Computed values

CsHgSb (P6₃/mmc)
functional: DFT (r2SCAN)
atomic volume: 40.7 A^3/atom

Ba₂CaO₂I₂ (I4/mmm)
functional: r²SCAN+rVV10
atomic volume: 26.8 A^3/atom